harmonic phonons in HSE06 (as a correction to r²SCAN's) run on SrCuBS4 in P42/mnm, #136 finished: HSE06 rms displacement of Cu along one axis at 298 K = 0.116 Å, mean vibration frequency ⟨ω⟩ of copper atoms at the HSE06 level = 211 cm-1